DFT results

formula & space group & case & theory & remark & defect formation energy [eV] \\
\hline
Pb1 Se1 Sn1 Te1 & Pmm2 & neutral Sn vacancy (V$_{Sn}$) (next to 4 Se and 2 Te), 32-atom supercell, elemental reference states & LAK & doubtful: it includes the strain energy of another functional's geometry & 0.57 \\